Computed values

When thermal ALD of TiAl on Al-terminated γ-TiAl(110) from Ti(N(CH3)2)3Cp, then Al(CH3)3, then H2 (doses: 10 Pa for 2 s then 100 Pa for 10 s then 100 Pa for 10 s, with 5 s purges) is calculated with a mean-field microkinetic model on optB88-vdW//rev-vdW-DF2 (worse than guessing on published processes) (remark: this model missed its lab check; the model has no sink for the precursor's carbon, so any that stays limits growth; no growth of TiAl, with solid TiC favoured; that may be false, as this functional puts deposition too far uphill; not yet steady), the net Al gain per ALD cycle at a substrate temperature of 100 °C is -0.0084 atoms/nm², the net Ti gain per ALD cycle at a substrate temperature of 100 °C is 0.00 atoms/nm², the net Al gain per ALD cycle at a substrate temperature of 300 °C is 0.036 atoms/nm² and the net Ti gain per ALD cycle at a substrate temperature of 300 °C is 0.00 atoms/nm².
We ran a mean-field microkinetic model on r2SCAN+rVV10//rev-vdW-DF2 (worse than guessing on published processes) on thermal ALD of RuAl on Al-terminated RuAl(100) from Ru(EtCp)2, then Al(N(CH3)2)3, then H2 (doses: 10 Pa for 2 s then 100 Pa for 10 s then 100 Pa for 10 s, with 5 s purges) (remark: this model missed its lab check; depends on steps whose barriers are unknown; the model has no sink for the precursor's carbon, so any that stays limits growth; no growth of RuAl, with solid C favoured; that may be false, as this functional puts deposition too far uphill; not yet steady) and found that its net Al gain per ALD cycle at a substrate temperature of 200 °C is 0.048 atoms/nm² and its net Ru gain per ALD cycle at a substrate temperature of 200 °C is 0.00 atoms/nm².